A native Sr interstitial (Sr_i) in ordered Ba0.25Sr0.75O in #65 (defect formation energy minimized over growth conditions) was studied in r2SCAN with HSE06 band edges (remark: further charges may be stable), where its defect formation energy with EF halfway between the VBM and CBM equals 2.35 eV.

Within r2SCAN with HSE06 band edges, a vacant Sn site (Va_Sn) in ordered Sn0.5Ge0.5O2 in #65 (defect formation energy minimized over growth conditions) is found to have a defect formation energy with EF halfway between the VBM and CBM of 7.57 eV.